DFT results

We ran r2SCAN+U on Ca2MoO4 [No. 61] and found that its root-mean-square displacement of Ca along one axis at 0 K is 0.048 Å, its root-mean-square displacement of Mo along one axis at 0 K is 0.031 Å and its root-mean-square displacement of O along one axis at 0 K is 0.058 Å.
When WCl4 [P-1] is calculated with r2SCAN+U+rVV10, the root-mean-square displacement of W along one axis at 0 K is 0.036 Å and the root-mean-square displacement of Cl along one axis at 0 K is 0.060 Å.